At the r2SCAN+rVV10 level, polar orthorhombic (Pca21) HfO<sub>2</sub> with Y on 6.25% of the cation sites and Nb on 6.25% of the cation sites ((001) thin film under -2% biaxial strain, one quasirandom Hf<sub>28</sub>Y<sub>2</sub>Nb<sub>2</sub>O<sub>64</sub> supercell) shows a mean Bader charge of Y of 2.24 e, a mean Bader charge of Hf of 2.72 e, a mean Bader charge of Nb of 2.88 e and a mean Bader charge of O of -1.35 e.
At the rev-vdW-DF2 level, the surface reaction (CH3)2NNH2(ads) + O(ads) → CH3N(CH2)NH2(ads) + OH(ads) on Mo(110) shows a C-H distance in the transition state (breaking bond) of 1.51 Å, a H-O distance in the transition state (forming bond) of 1.17 Å, a magnitude of the transition state's imaginary frequency (rigid slab) of 1092 cm-1, a net Bader charge on the adsorbate in the transition state of -1.07 e and a zero-point correction to the forward barrier of -0.14 eV.
At the scalar-relativistic r2SCAN level, a single gas-phase pair of neutral Br and Sb atoms (lowest-energy state found, with respect to the isolated atoms) (remark: not checked against measurements) shows an interaction energy (0.7 Å apart) of 891.4 eV, an interaction energy (0.8 Å apart) of 543.2 eV, an interaction energy (0.9 Å apart) of 334.2 eV, an interaction energy (1 Å apart) of 211.9 eV, an interaction energy (1.1 Å apart) of 138.5 eV and an interaction energy (1.2 Å apart) of 92.42 eV.
At the unimolecular rate theory on CCSD(T)//PBE0-D3(BJ) level, gaseous SiCl2 (at 10 Pa with 100 Pa N<sub>2</sub> as the bath gas) (remark: the same calculation in ωB97M-V missed its lab check on main-group rates) shows a log10 of an upper bound on the total one-step unimolecular decomposition rate in s⁻¹ (100 °C) of -49.0, a log10 of an upper bound on the total one-step unimolecular decomposition rate in s⁻¹ (200 °C) of -36.6, a log10 of an upper bound on the total one-step unimolecular decomposition rate in s⁻¹ (300 °C) of -28.6 and a log10 of an upper bound on the total one-step unimolecular decomposition rate in s⁻¹ (400 °C) of -23.0.
According to r2SCAN + Boltzmann transport with a constant mean free path, CsCl-type LaTl in Pm-3m (r2SCAN structure) (remark: this method missed its lab check; the mean Hall coefficient's sign depends on the scattering that is assumed; the bands' parts of the mean Hall coefficient nearly cancel, so unequal scattering could change even its sign) has an ordinary weak-field Hall coefficient at 295 K (negative if electron-like) of 0.501 ×10⁻¹⁰ m³/C.
At the PBEsol ΔSCF on r2SCAN+rVV10 geometries level, an O atom (bonded to C; one of 5 alike) of intact adsorbed W(CO)6 on bare, unpassivated amorphous InGaZnO<sub>4</sub> (0.86 nm⁻² coverage) (remark: its lab check passed, but had no case like this; one small patch, and a learned potential made the glass; a bond of the surface opens) shows a core-level O 1s binding energy (from the vacuum level of the adsorbate-free surface, calibrated to one measured line) of 539.07 eV and a core-level O 1s binding-energy shift (relative to the substrate's own line) of 2.98 eV.
At the rev-vdW-DF2 level, Ir(acac)3 adsorbed on Ir(111) precovered with 1.2 acac per nm² (1.61 nm² cell, acac: acetylacetonate) shows a shortest bond from adsorbate C to surface Ir of 2.15 Å, a shortest bond from adsorbate O to surface Ir of 2.11 Å, a longest C-C bond length within the adsorbate of 1.52 Å, a longest Ir-O bond length within the adsorbate of 2.08 Å and a longest C-O bond length within the adsorbate of 1.45 Å.
At the r2SCAN + spin-orbit coupling + Boltzmann transport with a constant mean free path level, In<sub>3</sub>Zr in #139 (after r2SCAN structural relaxation) (remark: the same calculation in r2SCAN missed its lab check; so anisotropic that a polycrystal's value can lie far from the mean) shows an ordinary weak-field Hall coefficient at 295 K (negative if electron-like) (field along a) of -1.31 ×10⁻¹⁰ m³/C, an ordinary weak-field Hall coefficient at 295 K (negative if electron-like) (field along c) of -0.830 ×10⁻¹⁰ m³/C and an ordinary weak-field Hall coefficient at 295 K (negative if electron-like) (averaged over directions) of -1.15 ×10⁻¹⁰ m³/C.
According to HSE06-D3//r2SCAN+rVV10, NH2 adsorbed on bare rutile TiO2(110) (coverage 0.87 per nm², intact) (remark: not checked against measurements; depends on the slab's thickness) has an adsorption energy (negative if bound) of -1.22 eV.
At the DFT-r2SCAN level, the Ni vacancy on Ni/Si-terminated fluorite NiSi2(110) (ideal cut) (remark: not checked against measurements; its lowest form is Si vacancy plus Si on Ni's site; which defect holds an off-stoichiometry is unsure; this ideal face wouldn't be stable in equilibrium) shows an effective formation energy (against the bulk, stoichiometric crystal at 300 °C) of -0.19 eV.
At the DFT-HSE06 level, near-interfacial V_O defect with one F atom added, a-SiO<sub>2</sub> on a-InGaZnO<sub>4</sub>, model #2 (1.7 Å into the a-SiO<sub>2</sub> from interface 1) (remark: one site in one model; includes a wider rearrangement of the stack; a nearby site is lower; a lower state of another sort isn't counted; not checked against measurements) shows a binding energy (positive if bound) relative to a free F atom (Fermi level at the VBM of amorphous InGaZnO4) of 3.95 eV and a binding energy (positive if bound) relative to a free F atom (Fermi level at mid-gap of amorphous InGaZnO4) of 5.26 eV.
At the transition-state theory on rev-vdW-DF2//r2SCAN+rVV10 level, the reaction O-H* + Ru(tmm)(CO)3 → O-Ru(CO)3(tmm·H)* (Ru(tmm)(CO)3 = tricarbonyl(trimethylenemethane)ruthenium) at a full inhibitor layer of (3-aminopropyl)triethoxysilane (bound by APTES + H* → SiC7H18NO2* + C2H6O; 1.4 per nm²), less one molecule per cell, on amorphous SiO<sub>2</sub> with 4.1 OH/nm² (in-plane cell area 1.45 nm², pressure of the gas 10 Pa) (remark: not checked against measurements; from a constrained structure, not a true saddle; one patch of a glass that a learned potential made; the slab has a lower form; with estimated vibrations) shows a Arrhenius activation energy of the reaction from the adsorbed state (250 °C) of 1.28 eV, a log10 of the rate constant of the reaction from the adsorbed state in s⁻¹ (250 °C) of -0.4, a log10 of the reverse rate constant in s⁻¹ (250 °C) of 0.8 and a log10 of the forward rate per site in s⁻¹, ignoring the reverse reaction (250 °C) of -8.1.